First-principles data

TmCd (Pm-3m, cubic), lattice parameters set to TmZn values; LDA (remark: doubtful); density of states N(E) averaged over approximately EF ± 0.2 eV: 4.812 states/eV per atom